Calculations on interstitial B in MgO (charge +3, no free-carrier scattering, 1e20 defects/cm³) with HSE06 (partly with r²SCAN force constants) + T-matrix and Boltzmann transport (remark: the same calculation in r2SCAN missed its lab check on dopants that give free carriers; the defect's scattering is probably a little low) yield a lattice thermal conductivity at 300 K (with only the defect's force-constant change, as if it had no mass) of 36.4 W/(m K).